* Mg4SbPN6 (Cm): HSE computed smallest direct gap 3.949 eV, hole mass (harmonic mean over directions) 1.323 m_e
* In5NP3As (Imm2), -3% uniaxial strain along [100], other dimensions held: HISS+SOC computed smallest direct gap 0.817 eV, energy relative to the unstrained cell 10.12 meV/atom, uniaxial stress, positive in tension -4.765 GPa
* Mg2C3 (No. 12), +1.2% [001] uniaxial strain: DD-RSH-CAM computed smallest direct gap 3.338 eV
* K2RbH2F (No. 139): r²SCAN computed smallest direct gap 4.280 eV